## bare tungsten(110), tricarbonyl(trimethylenemethane)ruthenium adsorbed on a full inhibitor layer of acetic acid (bound by AcOH → C2H3O2* + ½ H2; 7.4 per nm²), A = 1.48 nm² per cell
r2SCAN+rVV10 results
remark: not checked against measurements
adsorption energy for molecular (undissociated) adsorption, negative if favourable: -0.40 eV

## amorphous SiO₂ with 4.1 OH/nm², AlCl3 adsorbed on a full inhibitor layer of (dimethylamino)trimethylsilane (bound by SiMe3(NMe2) + H* → SiC3H9* + C2H7N; 2.8 per nm²), A = 1.45 nm² per cell
r2SCAN+rVV10 results
remark: not checked against measurements; one patch of a glass that a learned potential made; the slab has a lower form
adsorption energy for molecular (undissociated) adsorption, negative if favourable: -0.84 eV

## amorphous TiO2 with 4.1 OH per nm², MoCl5 adsorbed on a full inhibitor layer of bis(dimethylamino)dimethylsilane (bound by SiMe2(NMe2)2 + H* → SiC4H12N* + C2H7N; 2.0 per nm²), 1.46 nm² cell
r2SCAN+rVV10 results
remark: not checked against measurements; one patch of a glass that a learned potential made; the adsorbed precursor is ionized, so this holds only at about one per cell
adsorption energy for molecular (undissociated) adsorption, negative if favourable: -0.91 eV

## bare ruthenium(0001), tetrakis(dimethylamido)hafnium adsorbed on a full inhibitor layer of 1,3-dimethylimidazol-2-ylidene (bound by IMe → C5H7N2* + ½ H2; 3.8 per nm²), A = 1.57 nm² per cell
r2SCAN+rVV10 results
remark: not checked against measurements
adsorption energy for molecular (undissociated) adsorption, negative if favourable: -0.74 eV

## a-Si₃N₄ with an areal density of 4.3 per nm² for NH₂ and 4.3 per nm² for NH, dichlorodimethylsilane adsorbed, A = 1.16 nm² per cell
rev-vdW-DF2//r2SCAN+rVV10 results
remark: not checked against measurements; one patch of a glass that a learned potential made; the slab has a lower form
adsorption energy for molecular (undissociated) adsorption, negative if favourable: -0.52 eV

## amorphous HfO₂ with 6.7 OH/nm², bis(ethylcyclopentadienyl)ruthenium adsorbed on a full inhibitor layer of acetic acid (bound by AcOH + OH* → C2H3O2* + H2O; 6.7 per nm²), less one molecule per cell,, A = 1.19 nm² per cell
optB88-vdW//r2SCAN+rVV10 results
remark: not checked against measurements; one patch of a glass that a learned potential made
adsorption energy for molecular (undissociated) adsorption, negative if favourable: -0.86 eV

## clean (100)-oriented TiN surface, C6H6 adsorbed, A = 1.16 nm² per cell
rev-vdW-DF2//r2SCAN+rVV10 results
remark: not checked against measurements
adsorption energy for molecular (undissociated) adsorption, negative if favourable: -0.64 eV

## bare molybdenum(110), tricarbonyl(trimethylenemethane)ruthenium adsorbed on a full inhibitor layer of 3-hexyne (bound by hexyne → C6H9* + ½ H2; 3.3 per nm²), A = 1.54 nm² per cell
rev-vdW-DF2//r2SCAN+rVV10 results
remark: not checked against measurements
adsorption energy for molecular (undissociated) adsorption, negative if favourable: -0.43 eV

## amorphous MoO₃, OH coverage 4.1 nm⁻² (native MoOx model), MoO2Cl2 adsorbed on a full inhibitor layer of aniline (bound by aniline + OH* → C6H6N* + H2O; 2.7 per nm²), less one molecule per cell,, A = 1.46 nm² per cell
rev-vdW-DF2//r2SCAN+rVV10 results
remark: not checked against measurements; a structure isn't fully relaxed; one patch of a glass that a learned potential made
adsorption energy for molecular (undissociated) adsorption, negative if favourable: -0.87 eV

## bare copper(111), HfI4 adsorbed, A = 0.88 nm² per cell
optB88-vdW//r2SCAN+rVV10 results
remark: not checked against measurements
adsorption energy for molecular (undissociated) adsorption, negative if favourable: -2.10 eV

## bare WC(0001), ending in W, MoCl5 adsorbed, 0.88 nm² cell
rev-vdW-DF2//r2SCAN+rVV10 results
remark: not checked against measurements; a lower, reacted state exists; the adsorbed molecule has a nearly broken bond
adsorption energy for molecular (undissociated) adsorption, negative if favourable: -5.95 eV

## 4H-SiC(0001), with one H on each top Si atom, RuO4 adsorbed, 0.98 nm² cell
optB88-vdW//r2SCAN+rVV10 results
remark: not checked against measurements; on the hexagonally stacked one of this polytype's two terraces
adsorption energy for molecular (undissociated) adsorption, negative if favourable: -0.33 eV

## bare cobalt(0001), HfCl4 adsorbed on a full inhibitor layer of butanethiol (bound by BuSH → C4H9S* + ½ H2; 6.1 per nm²), A = 1.47 nm² per cell
rev-vdW-DF2//r2SCAN+rVV10 results
remark: not checked against measurements
adsorption energy for molecular (undissociated) adsorption, negative if favourable: -0.25 eV

## hydroxylated monoclinic ZrO2(-111), with 4.5 bridging OH per nm², bis(ethylcyclopentadienyl)ruthenium adsorbed on a full inhibitor layer of acetylacetone (enol) (bound by Hacac + OH* → C5H7O2* + H2O; 3.0 per nm²), 1.33 nm² cell
r2SCAN+rVV10 results
remark: not checked against measurements
adsorption energy for molecular (undissociated) adsorption, negative if favourable: -0.71 eV

## amorphous Al₂O₃ with 7.2 OH/nm², acetylacetone (enol) adsorbed, A = 1.11 nm² per cell
rev-vdW-DF2//r2SCAN+rVV10 results
remark: not checked against measurements; one patch of a glass that a learned potential made; the slab has a lower form
adsorption energy for molecular (undissociated) adsorption, negative if favourable: -1.28 eV

## 2×1-reconstructed Si(100) with both atoms of each dimer terminated by one Cl apiece, SiHCl3 adsorbed, A = 1.18 nm² per cell
ωB97M-V//r2SCAN+rVV10 results
remark: not checked against measurements
adsorption energy for molecular (undissociated) adsorption, negative if favourable: -0.30 eV